Ti2GeSi2Te (P4mm) by DFT (r2SCAN) → crystallographic density D_x 5.56 g/cm^3, energy of cohesion 4.66 eV per atom, N(E_F) 0.33 per eV per atom
CdI2-type HfTe2(0001) surface by r2SCAN+D4 → surface energy γ 0.12 J/m^2
Zr2CoAl3 (R-3m) by DFT (r2SCAN) → crystallographic density D_x 5.34 g/cm^3, signed distance to the hull of all other phases (positive above) 16 meV atom⁻¹, energy of cohesion 5.03 eV per atom, N(E_F) 0.54 per eV per atom
Co8Ge3As5 (Pm) by DFT (r2SCAN) → net spin moment 0.00 μB per atom
CsNi20N4 (P4/mmm) by DFT (r2SCAN) (remark: the magnetic order is undecided) → net spin moment 0.34 μB per atom
VW4 (I4/mmm) by DFT (r2SCAN) → crystallographic density D_x 17.02 g/cm^3, signed distance to the hull of all other phases (positive above) 11 meV atom⁻¹, energy of cohesion 7.38 eV per atom, N(E_F) 0.36 per eV per atom
TlBa15W7TcO40 (Cm) by hybrid DFT (HSE06) → net spin moment 0.00 μB per atom
Sc2HfSiO4(AsO4)2 (Imma), neutral missing oxygen atom by DFT (r2SCAN) → change in net spin moment caused by a single vacancy 0.00 μB
Li3Tl3Cu2In2S10 (C2) by DFT (r2SCAN) → enthalpy of formation -0.73 eV per atom
Ag2WS4 (I-42m), elements: metals by hybrid DFT (HSE06) → lowest E_f (antisite pair) 2.69 eV
NaSc12Zr9S24 (P-62m) by r2SCAN+rVV10 → net spin moment 0.00 μB per atom
Nb6O(113) surface (P4_2/mnm) by DFT (r2SCAN) → surface energy γ 1.78 J/m^2